Calculated properties

At the HSE03 level, Zr$_{4}$GeC$_{2}$As in P$\bar{6}$m2 shows a calculated band gap of 0.0 eV.

At the HSE06 level, CoCr$_{2}$Te$_{4}$ in C2/m shows a calculated band gap of 0.0 eV.

According to HSE06, Ba$_{3}$EuTi$_{4}$O$_{10}$ in I4/mmm has a calculated band gap of 0.0 eV.

According to B3LYP, BaSrTi$_{2}$O$_{6}$ in Imm2 has a calculated band gap of 3.8 eV. Experimentally, Ba0.5Sr0.5TiO3 (alloy, Pm-3m) has an optical gap of 3.05 eV (film, spin-coated at 5500 rpm on Si(100), annealed 850 C, reflectance Tauc plot).

At the HSE06 level, K$_{8}$NaLi$_{3}$P$_{4}$ in Imm2 shows a calculated band gap of 1.2 eV.

At the r2SCAN level, a two-dimensional structure of In$_{3}$GaTe$_{3}$Se shows a calculated band gap of 1.3 eV.

According to HSE12s, Mn$_{3}$Ir$_{3}$Co$_{3}$Pb$_{2}$Si in Imm2 has a calculated band gap of 0.0 eV.

According to N12, MnPt$_{4}$Co$_{5}$ in P4/m has a calculated band gap of 0.0 eV.